Simulation summary

PET-MAD-S 1.6 (machine-learned potential) predicts that zinc-blende gallium nitride (F-43m) (uniaxial [111] strain of +1.5%) has an E_strain of 2.952 meV atom⁻¹ and an axial stress under uniaxial loading (tensile positive) of 5.521 GPa.

DFT-r2SCAN gives a 2D sheet of carbon (both in-plane lattice constants changed by +0.5%) an E_strain of 1.747 meV atom⁻¹ and a mean in-plane 2D stress (positive = tensile) of 2.108 N/m.

DFT-PBE predicts that Ta3NbV2N6 (P321) (+0.8% biaxial strain in the (0001) plane) has an E_strain of 2.768 meV atom⁻¹ and an average of the two in-plane principal stresses (tension taken as positive) of 5.096 GPa.

SevenNet-l3i5 (machine-learned potential) gives Hf1 N3 Nb1 Ti1 (I4mm) (uniaxially strained by +1% along [110], zero transverse strain) an E_strain of 1.661 meV atom⁻¹ and an axial stress under uniaxial loading (tensile positive) of 4.790 GPa.

DFT-PBE predicts that Na3BiO4 (Cmmm) (-2.4% biaxial strain in the (001) plane) has an E_strain of 6.576 meV atom⁻¹ and an average of the two in-plane principal stresses (tension taken as positive) of -3.324 GPa.

SevenNet-l3i5 (machine-learned potential) predicts that Mg14AgSb (P-6m2) (+2% uniaxial strain along [0001], other dimensions held) has an E_strain of 1.345 meV atom⁻¹ and an axial stress under uniaxial loading (tensile positive) of 0.963 GPa.

DFT-PBEsol gives rubidium tetrafluoroferrate(III) (P4/mmm) (under biaxial strain of +1% in the (001) plane) an E_strain of 1.404 meV atom⁻¹ and an average of the two in-plane principal stresses (tension taken as positive) of 1.397 GPa.

PET-OMat-S (machine-learned potential) gives Ag2 Li3 Mg3 (Amm2) (under biaxial strain of +1% in the (001) plane) an E_strain of 0.521 meV atom⁻¹ and an average of the two in-plane principal stresses (tension taken as positive) of 0.472 GPa.

PET-OMAD-S (machine-learned potential) gives Ni1 P4 Si3 (I-42m) (uniaxially strained by +4.5% along [110], zero transverse strain) an E_strain of 18.46 meV atom⁻¹ and an axial stress under uniaxial loading (tensile positive) of 7.420 GPa.

DFT-r2SCAN predicts that LiAuF6 (R-3) (+0.8% biaxial strain in the (0001) plane) has an E_strain of 0.158 meV atom⁻¹ and an average of the two in-plane principal stresses (tension taken as positive) of 0.245 GPa.

DFT-PBEsol predicts that clausthalite (lead selenide) (under biaxial strain of +1% in the (001) plane) has an E_strain of 2.536 meV atom⁻¹ and an average of the two in-plane principal stresses (tension taken as positive) of 1.373 GPa.

PET-MAD-S 1.6 (machine-learned potential) gives Mg2 O3 Zn1 (P-3m1) (under biaxial strain of -1% in the (11-20) plane) an E_strain of 2.085 meV atom⁻¹ and an average of the two in-plane principal stresses (tension taken as positive) of -3.643 GPa.